DFT results

Formula	Symmetry	Functional	Remark	Result
HgSnS	Cmcm	r2SCAN with spin–orbit coupling	The undoped crystal's own electrons and holes change the coefficient by 10 μV/K or more up to 10²⁰ per cm³ at 300 K, up to 10²⁰ at 600 K and up to 10²⁰ at 900 K, and the second set's often at heavier doping and lower temperature too. Those values, of which some even have their sign reversed, hang on the overlap, and on giving electrons and holes the same relaxation time. r2SCAN can close a real gap. HSE06 gives these bands no gap	Seebeck coefficient Sa of the undoped material at 300 K -42 μV/K; Seebeck coefficient Sa of the undoped material at 600 K -66 μV/K; Seebeck coefficient Sa of the undoped material at 900 K -84 μV/K; thermoelectric power of the undoped crystal parallel to the b axis at 300 K -65 μV/K; thermoelectric power of the undoped crystal parallel to the b axis at 600 K -97 μV/K; thermoelectric power of the undoped crystal parallel to the b axis at 900 K -115 μV/K
HoSe2	P4/nmm	r2SCAN with spin–orbit coupling	The undoped crystal's own electrons and holes change the coefficient by 10 μV/K or more up to 10²⁰ per cm³ at 300 K, up to 10²¹ at 600 K and up to 10²¹ at 900 K, and the second set's often at heavier doping and lower temperature too. Those values hang on the overlap, and on giving electrons and holes the same relaxation time. r2SCAN can close a real gap	Seebeck coefficient Sa of the undoped material at 300 K 0 μV/K; Seebeck coefficient Sa of the undoped material at 600 K 1 μV/K; Seebeck coefficient Sa of the undoped material at 900 K 1 μV/K; undoped c-axis Seebeck coefficient at 300 K 6 μV/K; undoped c-axis Seebeck coefficient at 600 K -2 μV/K; undoped c-axis Seebeck coefficient at 900 K -17 μV/K
ScH3	Fm-3m	HSE06 with spin–orbit coupling	-	intrinsic Seebeck coefficient at 300 K -8 μV/K; intrinsic Seebeck coefficient at 600 K -13 μV/K; intrinsic Seebeck coefficient at 900 K -17 μV/K
Cu2ZnSnS4	P-42m	HSE06 with spin–orbit coupling	-	Seebeck coefficient Sa of the undoped material at 600 K -380 μV/K; Seebeck coefficient Sa of the undoped material at 900 K -250 μV/K; undoped c-axis Seebeck coefficient at 600 K -395 μV/K; undoped c-axis Seebeck coefficient at 900 K -263 μV/K
SrGaGeH	P3m1	HSE06 with spin–orbit coupling	-	Seebeck coefficient Sa of the undoped material at 600 K -200 μV/K; Seebeck coefficient Sa of the undoped material at 900 K -178 μV/K; undoped c-axis Seebeck coefficient at 600 K -100 μV/K; undoped c-axis Seebeck coefficient at 900 K -116 μV/K
Sc3OsC4	C2/m, monoclinic	r2SCAN with spin–orbit coupling	The undoped crystal's own electrons and holes change the coefficient by 10 μV/K or more up to 10²¹ per cm³ at 300 K, up to 10²¹ at 600 K and up to 10²¹ at 900 K, and the second set's often at heavier doping and lower temperature too. Those values hang on the overlap, and on giving electrons and holes the same relaxation time. r2SCAN can close a real gap. HSE06 gives these bands no gap	Seebeck coefficient along the maximum-conductivity direction at zero doping and T = 300 K 16 μV/K; Seebeck coefficient along the maximum-conductivity direction at zero doping and T = 600 K 26 μV/K; Seebeck coefficient along the maximum-conductivity direction at zero doping and T = 900 K 29 μV/K; thermoelectric power of the undoped crystal along its second-best conducting axis at 300 K 2 μV/K; thermoelectric power of the undoped crystal along its second-best conducting axis at 600 K 1 μV/K; thermoelectric power of the undoped crystal along its second-best conducting axis at 900 K -5 μV/K
ordered Cd0.8Zn0.2O	I4, tetragonal	HSE06 with spin–orbit coupling	-	intrinsic Seebeck coefficient at 600 K -602 μV/K; intrinsic Seebeck coefficient at 900 K -376 μV/K
CuAuS4	P2/c, monoclinic	r2SCAN with spin–orbit coupling	The undoped crystal's own electrons and holes change the coefficient by 10 μV/K or more up to 10¹⁸ per cm³ at 300 K, up to 10¹⁹ at 600 K and up to 10²⁰ at 900 K, and the second set's often at heavier doping and lower temperature too. Those values, of which some even have their sign reversed, hang on the gap, and on giving electrons and holes the same relaxation time. r2SCAN usually makes a gap too narrow. HSE06 gives these bands a gap of 0.71 eV	intrinsic Seebeck coefficient at 300 K -66 μV/K; intrinsic Seebeck coefficient at 600 K -54 μV/K; intrinsic Seebeck coefficient at 900 K -27 μV/K